With hybrid DFT (HSE06), we obtain for oxygen vacancy (V_O) close to the interface between amorphous HfO$_2$ and amorphous InGaZn$_4$O$_7$ (a-InGaZn$_4$O$_7$ side, 2.0 Å from interface 2, local coordination 1 Ga + 1 In + 2 Zn) (remark: one site in one model; a metastable level; the glass itself may hold the carrier; includes a wider rearrangement of the stack; not converged with the cell's size; this method missed its lab check; includes rebonding) a vertical level above valence band of amorphous InGaZn4O7 (charge +1 to 0) of 3.15 eV, a relaxation energy after the vertical transition (charge +1 to 0) of 1.23 eV, a vertical level above valence band of amorphous InGaZn4O7 (charge 0 to +1) of 0.47 eV, a relaxation energy after the vertical transition (charge 0 to +1) of 1.46 eV and a mass-weighted displacement ΔQ between the charge states (+1/0) of 14.4 amu^½ Å.
Calculations on interstitial H near the interface of amorphous Al2O3 on amorphous InGaZn4O7 (3.9 Å into the amorphous Al2O3 from interface 1, bonded to 1 O at charge +1, bonded to 2 Al at charge -1) with hybrid DFT (HSE06) (remark: one site in one model; one charge is only metastable; this method missed its lab check; includes rebonding) yield a vertical level above valence band of amorphous InGaZn4O7 (charge 0 to +1) of 0.30 eV, a relaxation energy after the vertical transition (charge 0 to +1) of 5.24 eV and a mass-weighted displacement ΔQ between the charge states (+1/0) of 11.0 amu^½ Å.